DFT results

According to r²SCAN, chalcopyrite CuAlS2 (I-42d) (at 300 K) has a median phonon MFP for thermal transport of 310 nm, a v_median of heat-carrying phonons of 3.2 km/s and a median phonon lifetime (heat-carrying modes) of 82 ps.